YScAl2N4 (yttrium scandium aluminum nitride) (R-3m, rhombohedral) / PET-OMAD-S+D3(BJ) (machine-learned potential) / minimum optical phonon frequency ω_min at the Γ point (imaginary modes negative) 114.2 cm-1
C49 zirconium disilicide / DFT-PBEsol / mean density of states in a window of roughly ±0.2 eV centred on EF 0.230 states/eV per atom
La2ScAlO6 (P4/mmm), at 5 GPa / PET-MAD-S 1.6 (machine-learned potential) / volume per atom 11.7 Å3/atom
Ga4PAsSb2 (Ama2) / DFT-r2SCAN (remark: doubtful: it includes the strain energy of another functional's geometry) / E_f -0.31 eV atom⁻¹
ε-FeSi (P213) / DFT-r2SCAN / minimum optical phonon frequency ω_min at the Γ point (imaginary modes negative) 231.9 cm-1
BaO6SnSrZr (F-43m, cubic) / r2SCAN+rVV10 / volume per atom 14.0 Å3/atom
Ni3SbSi5 (P3m1, trigonal) / SevenNet-0 (machine-learned potential) / minimum optical phonon frequency ω_min at the Γ point (imaginary modes negative) 38.78 cm-1
Bi2AlFeO6 (bismuth aluminum iron oxide) (R3, rhombohedral) / DFT-PBEsol (remark: not the ground state) / volume per atom 11.7 Å3/atom
ScAlN2 (scandium aluminum nitride) (P4/mmm, tetragonal) / DFT (LDA) / C33 438.7 GPa / C44 210.5 GPa
Pb2MgMoO6 (lead magnesium molybdenum oxide) (I4/m, tetragonal) / MACE-MPA-0 (machine-learned potential) / volume per atom 13.1 Å3/atom
Sc3Al2InN6 (P1), Cm order / PBE0 / calculated Eg 3.12 eV
tungsten digermanide (I4/mmm, tetragonal) / PET-MAD-S 1.6 (machine-learned potential) (remark: without LO-TO splitting) / highest optical phonon frequency at Γ 265 cm-1
Ca4ZnO5 (calcium zinc oxide) (I4/mmm, tetragonal) / DFT-PBE (remark: doubtful) / direction-averaged hole mass mh (harmonic mean) 1.100 m_0
Al4PAs3 (Cm) / DFT-PBE / B0 71 GPa
Mo6PtAl (Pm-3) / DFT-PBE / mean density of states in a window of roughly ±0.2 eV centred on EF 0.517 states/eV per atom
LiFeS2 (lithium iron sulfide) (C2/m, monoclinic), ε_biax = +3% in the (001) plane, all other strains zero / DFT-PBEsol / average distance from each atom to its closest neighbor 2.376 Å / minimum distance from S to its nearest neighbors 2.300 Å / maximum first-shell S–neighbour separation r_max 2.605 Å